{"compound": "SrAcTcN4", "space_group": "P21/m", "method": "r²SCAN", "cell volume per atom [A^3/atom]": 18}
{"compound": "YAlSe3", "space_group": "Cmc21", "method": "r2SCAN+rVV10", "11 component of the elastic stiffness tensor in Voigt notation [GPa]": 90.4, "12 component of the elastic stiffness tensor in Voigt notation [GPa]": 15.5, "13 component of the elastic stiffness tensor in Voigt notation [GPa]": 21.4, "22 component of the elastic stiffness tensor in Voigt notation [GPa]": 35.1, "23 component of the elastic stiffness tensor in Voigt notation [GPa]": 15.9, "33 component of the elastic stiffness tensor in Voigt notation [GPa]": 76.3}